Calculated properties

cubic Ca8PtN4 (space group #216), at 300 kelvin by r2SCAN => κL 0.91 W/m-K, isotopically pure κph 0.91 W/m-K, lattice thermal conductivity at a crystallite size of 100 nm 0.85 W/m-K, lattice heat diffusivity 0.56 mm²/s, CV/V 1.63 MJ/(m³ K), anharmonic linewidth/frequency (heat-capacity-weighted, %) 5.2
ScAlIrO6 (space group P-31c), at 300 K by r2SCAN => κL along a 12 W/m-K, b-axis lattice thermal conductivity 12 W/m-K, κL along c 8.6 W/m-K
orthorhombic CuSnSbS4 (space group #74), at 300 kelvin by r2SCAN (remark: metallic, and in good metals electrons carry most of the heat; the lattice part leaves out scattering by electrons, so may be too high) => κL 2.0 W/m-K, isotopically pure κph 2.0 W/m-K, lattice thermal conductivity at a crystallite size of 100 nm 1.4 W/m-K, lattice heat diffusivity 1.2 mm²/s, CV/V 1.77 MJ/(m³ K), anharmonic linewidth/frequency (heat-capacity-weighted, %) 5.0
hexagonal CoMn3O8 (space group #186), at 300 kelvin by r²SCAN+U => κL 32 W/m-K, isotopically pure κph 32 W/m-K, lattice thermal conductivity at a crystallite size of 100 nm 15 W/m-K, lattice heat diffusivity 11 mm²/s, CV/V 2.88 MJ/(m³ K), anharmonic linewidth/frequency (heat-capacity-weighted, %) 0.48
MgInRhO4 (space group P4122), at 600 K by r2SCAN => κL 10 W/m-K, isotopically pure κph 11 W/m-K, lattice thermal conductivity at a crystallite size of 100 nm 5.8 W/m-K, lattice heat diffusivity 3.2 mm²/s, CV/V 3.28 MJ/(m³ K), anharmonic linewidth/frequency (heat-capacity-weighted, %) 1.7
orthorhombic ZnSnAsP (space group #24), at 600 kelvin by r2SCAN => κL along a 11 W/m-K, b-axis lattice thermal conductivity 11 W/m-K, κL along c 10 W/m-K
orthorhombic Pt2AlCrO8 (space group #71), at 600 kelvin by r2SCAN (remark: metallic, and in good metals electrons carry most of the heat; the lattice part leaves out scattering by electrons, so may be too high) => κL 20 W/m-K, isotopically pure κph 20 W/m-K, lattice thermal conductivity at a crystallite size of 100 nm 13 W/m-K, lattice heat diffusivity 5.3 mm²/s, CV/V 3.73 MJ/(m³ K), anharmonic linewidth/frequency (heat-capacity-weighted, %) 1.6
tetragonal SrBe2N2 (space group #140), at 600 kelvin by r2SCAN => κL along a 11 W/m-K, b-axis lattice thermal conductivity 11 W/m-K, κL along c 3.5 W/m-K
CuAu-ordered GaAlAs2, at 300 kelvin by r2SCAN => κL 43 W/m-K, isotopically pure κph 44 W/m-K, lattice thermal conductivity at a crystallite size of 100 nm 15 W/m-K, lattice heat diffusivity 26 mm²/s, CV/V 1.64 MJ/(m³ K), anharmonic linewidth/frequency (heat-capacity-weighted, %) 0.33 [lab value: Al0.5Ga0.5As (alloy, F-43m): thermal conductivity 11 W/(m K) (alloy)]
rhombohedral V2Fe3Ge2 (space group #160), at 300 kelvin by r2SCAN => κL 18 W/m-K, isotopically pure κph 19 W/m-K, lattice thermal conductivity at a crystallite size of 100 nm 11 W/m-K, lattice heat diffusivity 6.2 mm²/s, CV/V 2.98 MJ/(m³ K), anharmonic linewidth/frequency (heat-capacity-weighted, %) 0.37
orthorhombic Sr2GdO4 (space group #55), at 300 kelvin by r2SCAN => κL 5.4 W/m-K, isotopically pure κph 5.4 W/m-K, lattice thermal conductivity at a crystallite size of 100 nm 3.8 W/m-K, lattice heat diffusivity 2.4 mm²/s, CV/V 2.26 MJ/(m³ K), anharmonic linewidth/frequency (heat-capacity-weighted, %) 2.1
MgMnO3 ilmenite, at 300 kelvin by r²SCAN+U => κL 22 W/m-K, isotopically pure κph 23 W/m-K, lattice thermal conductivity at a crystallite size of 100 nm 12 W/m-K, lattice heat diffusivity 7.4 mm²/s, CV/V 3.02 MJ/(m³ K), anharmonic linewidth/frequency (heat-capacity-weighted, %) 0.78
orthorhombic Sr2LaNbN4 (space group #31), at 300 kelvin by r2SCAN => κL along a 7.1 W/m-K, b-axis lattice thermal conductivity 4.8 W/m-K, κL along c 9.0 W/m-K
tetragonal RbKNa2S2 (space group #99), at 300 kelvin by r²SCAN+rVV10 => κL 1.7 W/m-K, isotopically pure κph 1.7 W/m-K, lattice thermal conductivity at a crystallite size of 100 nm 1.4 W/m-K, lattice heat diffusivity 1.2 mm²/s, CV/V 1.50 MJ/(m³ K), anharmonic linewidth/frequency (heat-capacity-weighted, %) 3.4
zinc metasilicate ilmenite, at 300 kelvin by r2SCAN => κL along a 15 W/m-K, b-axis lattice thermal conductivity 15 W/m-K, κL along c 8.5 W/m-K
trigonal YFeTeO6 (space group #163), at 300 kelvin by r²SCAN+U => κL along a 10 W/m-K, b-axis lattice thermal conductivity 10 W/m-K, κL along c 8.3 W/m-K